With HSE06, we obtain for AsBeMgP3Si2 (P1, No. 1) a hole effective mass (harmonic mean over directions) of 0.353 m_e and an energy relative to the composition-weighted average of MgBeSi2As4 and MgBeSi2P4 in their I-4 forms of 3.377 meV per atom.
With PBEsol, we obtain for a (110)-oriented surface of Br2Ca3O4Si (P-1, No. 2) (8.8 Å film) an ionisation energy of 6.0 eV.
With PBEsol, we obtain for Ta2W5Mo (Pbam) a density of electronic states g(E) within roughly 0.4 eV on either side of the Fermi level of 0.420 states/eV per atom.
With HSE06, we obtain for the (11-20) surface of Y3Sb2Te (P-3m1) (8.6 Å film) a calculated energy band gap of 0.0 eV.
With HSE06, we obtain for a (101)-oriented surface of Cs2Ga3 (I4/mmm, No. 139) (17.3 Å film) a work function of 1.5 eV.
With MACE-MPA-0 (machine-learned potential), we obtain for a neutral Pd vacancy (9-fold site) in SrPd2Bi2 (P-1) (30-atom cell, from the pure elements) a formation enthalpy of 0.8 eV.
Calculations on Ti substituting for Cu in chalcopyrite CuAlS2 (I-42d) (1 in 8) with r2SCAN yield a ΔE_sub of 1.0 eV.
Calculations on Ag2CuPTe4 (I-4) with HSE06 yield a calculated widest DOS gap near the Fermi level EF of 0.693 eV and a calculated HOMO-LUMO gap of 0.693 eV.